Ce2Pt4Si2P (No. 8); r²SCAN; Drude plasma energy ħΩ_p 2.14 eV; rms Fermi velocity ⟨v_F²⟩^(1/2) 2.65 ×10⁵ m/s; ρ0 × λ 31.4 ×10⁻¹⁶ Ω m²; minimum plasma frequency 0.92 eV; plasma frequency along the direction where it is highest 2.70 eV; resistivity × MFP along the best axis 19.0 ×10⁻¹⁶ Ω m²
Sc4HfNi5 (No. 123); r²SCAN; Drude plasma energy ħΩ_p 5.43 eV; rms Fermi velocity ⟨v_F²⟩^(1/2) 5.11 ×10⁵ m/s; ρ0 × λ 8.84 ×10⁻¹⁶ Ω m²; minimum plasma frequency 5.05 eV; plasma frequency along the direction where it is highest 5.60 eV; resistivity × MFP along the best axis 8.10 ×10⁻¹⁶ Ω m²